DFT results

When Tl2WMoO8 [P3] is calculated with DD-r2SCANH with spin-orbit coupling, the Eg^dir − Eg (DD-r2SCANH) is 0.16 eV. We ran DD-r2SCANH with spin-orbit coupling on Tl₄BSe₃Br [R3m] and found that its Eg^dir − Eg (DD-r2SCANH) is 0.31 eV. We ran DD-r2SCANH with spin-orbit coupling on RbNa2Nb3O9 [Pmc21] and found that its Eg^dir − Eg (DD-r2SCANH) is 0.16 eV. When NaCaSb [F-43m] is calculated with DD-r2SCANH with spin-orbit coupling, the Eg^dir − Eg (DD-r2SCANH) is 0.35 eV. We ran DD-r2SCANH with spin-orbit coupling on Sr₂LaTaO₆ [P2₁/c] and found that its Eg^dir − Eg (DD-r2SCANH) is 0.15 eV. When LiSrP [P63/mmc] is calculated with DD-r2SCANH with spin-orbit coupling, the Eg^dir − Eg (DD-r2SCANH) is 0.14 eV. We ran DD-r2SCANH with spin-orbit coupling on CaBiS₂I [C2/m] and found that its Eg^dir − Eg (DD-r2SCANH) is 0.06 eV. We ran DD-r2SCANH with spin-orbit coupling on CsAg₂PS₄ [C2] and found that its Eg^dir − Eg (DD-r2SCANH) is 0.09 eV. We ran DD-r2SCANH with spin-orbit coupling on orthorhombic LaGaO₃ [Pnma] and found that its Eg^dir − Eg (DD-r2SCANH) is 0.09 eV. We ran DD-r2SCANH with spin-orbit coupling on α-SnSe [Pnma] and found that its Eg^dir − Eg (DD-r2SCANH) is 0.30 eV. When yavapaiite-type BaGe(PO₄)₂ [C2/m] is calculated with DD-r2SCANH with spin-orbit coupling, the Eg^dir − Eg (DD-r2SCANH) is 0.13 eV. When KBaNbO₄ [Pna2₁] is calculated with DD-r2SCANH with spin-orbit coupling, the Eg^dir − Eg (DD-r2SCANH) is 0.00 eV. When CaMgZr₂N₄ [P2/m] is calculated with DD-r2SCANH with spin-orbit coupling, the Eg^dir − Eg (DD-r2SCANH) is 0.04 eV. We ran DD-r2SCANH with spin-orbit coupling on Ba₂PbThO₆ [R-3] and found that its Eg^dir − Eg (DD-r2SCANH) is 0.89 eV. We ran DD-r2SCANH with spin-orbit coupling on ZnAlSbTe [R3m] and found that its Eg^dir − Eg (DD-r2SCANH) is 0.00 eV. When AgWO₃(OH)·H₂O [P2₁] is calculated with DD-r2SCANH with spin-orbit coupling, the Eg^dir − Eg (DD-r2SCANH) is 0.00 eV. When RbGaO₂ [Pna2₁] is calculated with DD-r2SCANH with spin-orbit coupling, the Eg^dir − Eg (DD-r2SCANH) is 0.00 eV. We ran DD-r2SCANH with spin-orbit coupling on SrGeF [R-3m] and found that its Eg^dir − Eg (DD-r2SCANH) is 0.00 eV. We ran DD-r2SCANH with spin-orbit coupling on PbBrF [P4/nmm] and found that its Eg^dir − Eg (DD-r2SCANH) is 0.00 eV. We ran DD-r2SCANH with spin-orbit coupling on SrNb₂Se₄ [Pmn2₁] and found that its Eg^dir − Eg (DD-r2SCANH) is 0.28 eV. We ran DD-r2SCANH with spin-orbit coupling on SrCaSeS3 [C2] and found that its Eg^dir − Eg (DD-r2SCANH) is 1.06 eV. We ran DD-r2SCANH with spin-orbit coupling on Lu₃InO₆ [R-3] and found that its Eg^dir − Eg (DD-r2SCANH) is 0.24 eV. We ran DD-r2SCANH with spin-orbit coupling on Tl₂(BH₄)Cl [R3m] and found that its Eg^dir − Eg (DD-r2SCANH) is 0.01 eV. When Ra₂TiO₄ [Cmcm] is calculated with DD-r2SCANH with spin-orbit coupling, the Eg^dir − Eg (DD-r2SCANH) is 0.05 eV. When Zn₂Sb₃Br [C2/c] is calculated with DD-r2SCANH with spin-orbit coupling, the Eg^dir − Eg (DD-r2SCANH) is 0.25 eV. We ran DD-r2SCANH with spin-orbit coupling on Sr₂H₃I [P-3m1] and found that its Eg^dir − Eg (DD-r2SCANH) is 0.63 eV. When CsBrClF [Cm] is calculated with DD-r2SCANH with spin-orbit coupling, the Eg^dir − Eg (DD-r2SCANH) is 0.17 eV. We ran DD-r2SCANH with spin-orbit coupling on Ba₂GaSbO₆ [Fm-3m] and found that its Eg^dir − Eg (DD-r2SCANH) is 0.00 eV. We ran DD-r2SCANH with spin-orbit coupling on SrHI [P4/nmm] and found that its Eg^dir − Eg (DD-r2SCANH) is 0.08 eV. We ran DD-r2SCANH with spin-orbit coupling on Cd₂ZnTe₃ [Imm2] and found that its Eg^dir − Eg (DD-r2SCANH) is 0.00 eV. When scheelite-type PbWO₄ [I4₁/a] is calculated with DD-r2SCANH with spin-orbit coupling, the Eg^dir − Eg (DD-r2SCANH) is 0.12 eV. We ran DD-r2SCANH with spin-orbit coupling on CsB₃O₅ [P4₁2₁2] and found that its Eg^dir − Eg (DD-r2SCANH) is 0.00 eV.